Crystal	Case	Functional	Remark	Result
α-cristobalite SiO2(101) with 4.9 single silanols per nm²	band of the Si-O stretch of OH bonded to Hf and Si (one mode per cell) at the reacting site before the step O-HfCl2(OH)* + H2O → O-HfCl(OH)2* + HCl (earlier: HfCl4 binds at O-H and loses Cl as HCl, then H2O replaces the grafted group's Cl with OH, releasing HCl), 1.6 nm² cell	r2SCAN+rVV10	-	average length of the stretching bonds 1.676 angstrom; longitudinal Cartesian force constant between the bonded atoms 18.8 eV/Å²; assigned motion's contribution to the vibrational band 71 %
otherwise H-terminated Si(001)-2×1	band of the Ge-C stretch of CH3 bonded to Ge (one mode per cell) at the reacting site after the step SiH3CH3(g) → SiH3* + CH3* (at the two atoms of one dimer (bare Ge and bare Ge)), cell area 2.4 nm²	r2SCAN+rVV10	the product may have lower forms	average length of the stretching bonds 1.969 angstrom; longitudinal Cartesian force constant between the bonded atoms 11.5 eV/Å²
hydroxylated α-Al2O3(0001), with 15.3 bridging OH per nm²	band of the symmetric C-H stretch of CH2 bonded to two C (one mode per cell) at the reacting site after the step O-H* + Ru(EtCp)2 → O-Ru(EtCp)* + EtCpH, 1.4 nm² cell	GGA-PBEsol	the product may have lower forms	average length of the stretching bonds 1.109 angstrom
clean Ru(0001) surface	band of the antisymmetric Ru-O stretch of O bonded to three Ru (3 modes per cell) at the reacting site after the step RuO4 → RuO3* + O*, cell area 1.0 nm²	GGA-PBEsol	the product may have lower forms	average length of the stretching bonds 1.972 angstrom